{"compound": "Ti2N", "space_group": "P42/mnm", "system": "Mn on Ti's site", "method": "r2SCAN", "magnetic moment on the Mn atom [Bohr magnetons]": 3.08, "Ω_rel [Å3]": -2.0, "d_min(Mn-N) [Å]": 2.02}
{"compound": "CuAl2", "space_group": "I4/mcm", "system": "substitutional manganese impurity at the copper site", "method": "PBEsol on r2SCAN geometries", "magnetic moment on the Mn atom [Bohr magnetons]": 1.50}
{"compound": "Mo2N", "space_group": "I41/amd", "system": "diffusion of interstitial manganese", "method": "PBEsol on r2SCAN geometries", "m_Mn at the TS [Bohr magnetons]": 0.0}
{"compound": "Ta", "space_group": "Im-3m", "system": "Mn on Ta's site at the coherent twin boundary on (112), after sliding sideways from the ideal structure", "method": "r2SCAN", "magnetic moment of Mn at the site nearest the fault plane [Bohr magnetons]": 3.24, "m_Mn away from the fault (bulk-like site) [Bohr magnetons]": 3.12}
{"compound": "Cu", "space_group": "Fm-3m", "system": "manganese as a solute on the (100) face, unreconstructed vicinal (9 -1 1) surface, steps along [011], terrace width 11.4 Å, one Mn per 7.6 Å of step length, Mn adatom attached to the step", "method": "PBEsol", "magnetic moment on the Mn atom [Bohr magnetons]": 4.1}
{"compound": "NiAl", "space_group": "Pm-3m", "system": "substitutional manganese impurity at the nickel site", "method": "RPBE on r2SCAN geometries", "magnetic moment on the Mn atom [Bohr magnetons]": 2.44}